{"compound": "BaPd2In2", "space_group": "P4/nmm", "method": "r2SCAN meta-GGA", "crystal density [g/cm³]": 7.78, "signed distance to the hull of all other phases (positive above) [meV atom⁻¹]": 18, "cohesion energy [eV/atom]": 3.69, "total DOS at the Fermi energy [per eV per atom]": 0.54}
{"compound": "Sr2CuGa7", "space_group": "P4mm", "method": "r2SCAN meta-GGA", "crystal density [g/cm³]": 5.96, "signed distance to the hull of all other phases (positive above) [meV atom⁻¹]": 2, "cohesion energy [eV/atom]": 3.19, "total DOS at the Fermi energy [per eV per atom]": 0.33}
{"compound": "In2GeSe", "space_group": "I-42d", "method": "r2SCAN meta-GGA", "crystal density [g/cm³]": 5.34, "signed distance to the hull of all other phases (positive above) [meV atom⁻¹]": 0, "cohesion energy [eV/atom]": 3.14}
{"compound": "Ag2HgGeS4", "space_group": "I-4", "method": "r2SCAN+rVV10", "crystal density [g/cm³]": 5.61, "signed distance to the hull of all other phases (positive above) [meV atom⁻¹]": 5, "cohesion energy [eV/atom]": 3.21, "experimental value": "Ag2HgGeS4 (orthorhombic): density 5.629 g/cm³ (X-ray density)"}
{"compound": "ScTi3As2", "space_group": "I4mm", "method": "r2SCAN meta-GGA", "crystal density [g/cm³]": 5.55, "signed distance to the hull of all other phases (positive above) [meV atom⁻¹]": 11, "total DOS at the Fermi energy [per eV per atom]": 0.46}
{"compound": "HfTeO5", "space_group": "P2_1/c", "method": "r2SCAN meta-GGA", "crystal density [g/cm³]": 7.60, "signed distance to the hull of all other phases (positive above) [meV atom⁻¹]": 36, "cohesion energy [eV/atom]": 5.41}
{"compound": "GaCr4Se8 (gallium chromium selenide)", "space_group": "F-43m", "method": "r2SCAN meta-GGA", "crystal density [g/cm³]": 5.35, "signed distance to the hull of all other phases (positive above) [meV atom⁻¹]": 4, "cohesion energy [eV/atom]": 3.63, "total DOS at the Fermi energy [per eV per atom]": 0.64}
{"compound": "TaV4H4", "space_group": "I4/m", "method": "r2SCAN+rVV10", "crystal density [g/cm³]": 8.14, "signed distance to the hull of all other phases (positive above) [meV atom⁻¹]": 29, "cohesion energy [eV/atom]": 4.39, "total DOS at the Fermi energy [per eV per atom]": 0.22}